Computed values

Formula  Space group  System  Method  Remark  Substitutional energy [eV]
tetragonal Mg$_3$La$_4$Y  P4/mmm, No. 123  Sr-on-Y substitution ($\mathrm{Sr_{Y}}$), 1 in every 4 substituted  AM05  doubtful: it includes the strain energy of another functional's geometry  0.34
NbS$_2$  -  P-on-S substitution ($\mathrm{P_{S}}$) in a sheet, 1 in every 24 substituted  r²SCAN  doubtful: the cells may differ in a second way, such as a distortion that only some of them made, so their differences needn't come from the stated change  1.26
fergusonite LuNbO$_4$  -  Ag-on-Nb substitution ($\mathrm{Ag_{Nb}}$), 1 in every 4 substituted  HSE06  -  14.24
orthorhombic Ga$_6$N$_3$P$_2$As  C222, No. 21  S-on-P substitution ($\mathrm{S_{P}}$), 1 in every 4 substituted  HSE06  doubtful: it includes the strain energy of another functional's geometry  0.45